First-principles data

crystal, symmetry, case, theory, remark, defect formation enthalpy ΔH_f [eV]
ZnIrSrO₅, #15, "neutral V_O defect (site 1 of 3), relative to the pure elements, supercell of 32 atoms", MACE-MPA-0 (machine-learned potential), -, 2.06
TaSiC₂, #115, "neutral V_C defect (next to 2 Si and 2 Ta), relative to the pure elements, supercell of 32 atoms", r2SCAN+SOC, -, 2.13
Nb₅S₂, #139, "neutral V_Nb defect (4-fold site), Nb-rich limit, 35-atom supercell", BEEF-vdW, doubtful: it includes the strain energy of another functional's geometry, 1.27
Cu₃Pd₇, #12, "neutral V_Pd defect (site 1 of 4), Pd-rich limit, 30-atom supercell", MACE-MPA-0 (machine-learned potential), -, 1.25
Pd₃Y₄Ge, #25, "neutral V_Ge defect, relative to the pure elements, supercell of 32 atoms", r²SCAN, -, 2.15
BaSrCaFeO6, F-43m, "neutral H interstitial, 30-atom cell, from the pure elements", r²SCAN, -, -1.84
Ta₃B₂As, #194, "neutral B_As defect, relative to the pure elements, supercell of 36 atoms", N12, doubtful: it includes the strain energy of another functional's geometry, 1.90
Rh₄MnLa₂Ge₃, #115, "neutral V_La defect, relative to the pure elements, supercell of 30 atoms", HSE06, not the ground state; doubtful: it includes the strain energy of another functional's geometry, 4.34